Computed values

Bi1 Br4 Te2 in No. 2 by r2SCAN+rVV10 => electrons per atom (filled shells, Bi 6s) 2.0, band centre from the valence band top (filled shells, Bi 6s) -9.54 eV, electrons per atom (filled shells, Bi 6p) 2.0, electrons per atom (filled shells, Te 5s) 1.9, band centre from the valence band top (filled shells, Te 5s) -10.59 eV, electrons per atom (filled shells, Te 5p) 3.7